First-principles data

Crystal & Space group & Method & D$_{calc}$ [g/cm3] & Mean nearest-neighbour (NN) spacing [angstrom] & Lattice parameter a [angstrom] & Lattice parameter b [angstrom] & Lattice constant c [angstrom] & Mean Ta-site bond distance (CN = 14) [angstrom] \\
\hline
intermetallic TiTa$_2$Ru & Immm, #71 & DFT (r2SCAN) & 12.98 & 2.733 & 3.174 & 4.444 & 9.266 & 2.955 \\